Computed values

According to r2SCAN+rVV10, HCl adsorbed on the clean, buckled-dimer Ge(100)-p(2×2) surface (undissociated, 0.78 molecules/nm²) (remark: at best metastable, as a reacted form is lower in r2SCAN+rVV10) has an adsorbate net charge from Bader analysis of -0.06 e and an adsorbate-induced shift of the vacuum level of -0.03 eV.
At the r²SCAN level, F_O–v_O in α-quartz silica [P3_221] (charge state 0, C1 symmetry) shows a length of the defect's F-Si bond of 1.586 angstrom and a total spin magnetic moment of 1 μB.
At the transition-state theory on r2SCAN+rVV10 level, the reaction AlMe2(OiPr) → AlMe2* + OiPr* (AlMe2(OiPr) = isopropoxodimethylaluminium) on clean Cu(111) (0.88 nm² surface unit cell, gas-phase pressure of 10 Pa) (remark: this method missed its lab check on sticking probabilities; the product can fall back, so it assumes a further step that takes 1 s; with estimated vibrations) shows a log10 of the site-normalized net reaction rate in s⁻¹ at 150 °C, with competing channels neglected of -7.5, a log10 of the site-normalized net reaction rate in s⁻¹ at 250 °C, with competing channels neglected of -6.2, a log10 of the site-normalized net reaction rate in s⁻¹ at 350 °C, with competing channels neglected of -7.0 and a log10 of the site-normalized net reaction rate in s⁻¹ at 450 °C, with competing channels neglected of -8.0.
At the r2SCAN+rVV10 level, the reaction Hf(NEtMe)4 → Hf(NEtMe)3* + NEtMe* (dissociative adsorption) on clean TiN(100) (A = 1.16 nm² per surface cell) (remark: its electronic state is in doubt) shows a zero-point correction to E_ads before reaction of -0.01 eV.
According to r2SCAN+rVV10//rev-vdW-DF2, SiF2N(CH3)2/CoSi2(111) (Si-terminated) (remark: the same calculation in rev-vdW-DF2 missed its lab check) has a formation energy relative to CH4(g), NH3(g), SiH4(g), HF(g) and H2(g) of -2.96 eV.
At the HSE06 on r2SCAN geometries level, an In atom (bonded to 5 O at 2.04 to 2.30 Å) in low-density amorphous structure of InGaZnO4 at 5.53 grams per cubic centimetre (no defects, quench #5) (remark: such values missed their lab check, which had only other elements; a learned potential made the glass) shows a ¹¹⁵In NQCC (C_Q) of 186 MHz.
According to B2GP-PLYP-D3(BJ)//ωB97X-D3(BJ), the polar dissociation of an isolated AsO2 molecule to AsO⁺ and O⁻ by electron impact (remark: not checked against measurements) has a minimum energy thermochemically required for the reaction at 0 K of 10.46 eV.
According to r2SCAN-D4//ωB97X-D3(BJ), the reaction SiOClBr(g) + e⁻ → SiOCl(g) + Br⁻(g) (remark: not checked against measurements) has a minimum energy thermochemically required for the reaction at 0 K of 0.24 eV.